Calculations on a P-on-C substitution (next to 6 V) in trigonal NbVC [P3m1] (sublattice concentration 1/12) with r²SCAN+SOC yield a ΔE_sub of 0.89 eV.
With r2SCAN, we obtain for the orthorhombic BaSr2Zn4 (100) surface [Immm] (t_film = 11.0 Å) a workfunction of 2.89 eV.
Calculations on the monoclinic Sn2Ge3S2Se3 (010) surface [Cm] (t_film = 7.9 Å) with HSEsol yield a calculated Eg of 1.23 eV.
With r2SCAN, we obtain for YAlN2 [P4/mmm] a volume per atom of 12.1 Å^3/atom.
Calculations on monoclinic CuAgAu2Ga4O8 [C2/m] with PBE0+SOC yield a volume per atom of 11.8 Å^3/atom.
With r2SCAN, we obtain for orthorhombic BaSr3Mg2S4Br4 [Amm2] (remark: doubtful) a reciprocal of the direction-averaged inverse hole effective mass of 0.770 m_e.
With HSE06, we obtain for P substituting for O (next to 1 W) in wolframite-type MgWO4 [P2/c] (1 in 16) a cell length a of 4.842 Å, a b of 6.303 Å, a cell length c of 4.934 Å, an average distance from the dopant site to its nearest neighbor of 1.725 Å and a per-atom volume change ΔV/V0 of 12.87 %.
With WC, we obtain for a neutral In vacancy (next to 3 P and 1 Sb) in In4P2AsSb [P3m1] (32-atom cell) (remark: doubtful) a total magnetic moment per cell of 1.002 μB.
With rVV10, we obtain for TaPtTe5 [Cmcm] a near-Fermi-level density of states (DOS, window half-width ≈ 0.4 eV) of 0.317 states/eV per atom.
Calculations on a neutral C monovacancy (next to 2 Nb, 2 Ta and 2 Ti) in orthorhombic Ti2TaNbC4 [Pmmm] (pure-element reservoirs, 32-atom supercell) with PET-OMat-S (machine-learned potential) yield an energy of formation of 0.56 eV.
Calculations on a Sb-on-S substitution in monoclinic Cu2Al2STe3 [C2] (sublattice concentration 1/4) with HSE06 (remark: doubtful: it includes the strain energy of another functional's geometry) yield a ΔE_sub of 2.42 eV.
With PBEsol, we obtain for monoclinic Hf4O2N3 [Cm] a volume per atom of 12.0 Å^3/atom.
Calculations on a film, in (110) orientation, of Zr2TiCu (thickness t ≈ 11 Å) with optB88-vdW yield a near-Fermi-level density of states (DOS, window half-width ≈ 0.2 eV) of 1.266 states/eV per atom.
Calculations on the orthorhombic ThCrS3 (001) surface [Pnma] (t_film = 8.8 Å) with HSE06 (remark: not the ground state) yield a max. atomic spin moment ms of 3.388 μB.
With HSE12s, we obtain for the monoclinic Mg2BN2Br (010) surface [C2/c] (t_film = 9.9 Å) a CBM depth below vacuum of 2.54 eV.
Calculations on the monoclinic Ba2CoN2 (010) surface [C2/m] (t_film = 5.6 Å) with PBEsol+DMFT yield a largest long-lived d-shell local moment in the paramagnetic state of 1.388 μB, a highest instantaneous on-site magnetic moment of the d electrons of 1.929 μB and a quasi-particle mass in units of the bare band mass of 2.863.